r2SCAN + SOC gives holes in In4S3 in Pnnm (remark: The undoped crystal's own electrons and holes change the coefficient by 10 μV/K or more up to 10¹⁸ per cm³ at 900 K, and the second set's often at heavier doping and lower temperature too. Those values hang on the gap, and on giving electrons and holes the same relaxation time. r2SCAN usually makes a gap too narrow. HSE06 gives these bands a gap of 1.03 eV) a S (300 K, doping 1e+21 cm⁻³) of 27 μV/K.